formula	symmetry	case	method	shortest B-Co distance [Å]	shortest B-Si distance [Å]	distance of B from the nearest ideal Co site (a vacated one) [Å]
CoSi	P213	B trapped at a vacancy of Co, B next to 3 Co and 4 Si	DFT-r2SCAN	1.99	2.06	0.89